DFT results

r2SCAN run on LiScNiPb (F-43m) (remark: without LO-TO splitting) finished: highest-frequency Γ mode without LO–TO splitting = 383 cm-1
PET-OMat-S (machine-learned potential) run on Y₁₀PN (P2/m, monoclinic) (remark: without LO-TO splitting) finished: highest-frequency Γ mode without LO–TO splitting = 372 cm-1